DFT results

LaP2Ti (R-3m)
functional: DFT-r2SCAN
mean Bader charge (La): 1.54 e
mean Bader charge (Ti): 1.59 e
mean Bader charge (P): -1.56 e

CoOSeSr (P63mc)
functional: DFT-r2SCAN
mean Bader charge (Sr): 1.57 e
mean Bader charge (Co): 0.89 e
mean Bader charge (O): -1.37 e
mean Bader charge (Se): -1.09 e

Ca6IrPtSr2 (Fm-3m)
functional: DFT-r2SCAN
mean Bader charge (Sr): 0.59 e
mean Bader charge (Ca): 1.08 e
mean Bader charge (Ir): -4.18 e
mean Bader charge (Pt): -3.46 e

FeRuVZn (F-43m)
functional: DFT-r2SCAN
mean Bader charge (V): 1.01 e
mean Bader charge (Fe): -0.06 e
mean Bader charge (Ru): -0.99 e
mean Bader charge (Zn): 0.04 e

Ga9MgY2 (P4/mmm)
functional: DFT-r2SCAN
mean Bader charge (Y): 1.50 e
mean Bader charge (Mg): 1.59 e
mean Bader charge (Ga): -0.51 e

FrTe8V5 (C2/m)
functional: r²SCAN+rVV10
mean Bader charge (Fr): 0.77 e
mean Bader charge (V): 1.15 e
mean Bader charge (Te): -0.81 e

La3Ti4O12 (Amm2)
functional: r²SCAN+U
mean Bader charge (La): 2.15 e
mean Bader charge (Ti): 2.31 e
mean Bader charge (O): -1.31 e

FeNiSnTi (F-43m)
functional: DFT-r2SCAN
mean Bader charge (Ti): 1.29 e
mean Bader charge (Fe): -0.45 e
mean Bader charge (Ni): -0.70 e
mean Bader charge (Sn): -0.14 e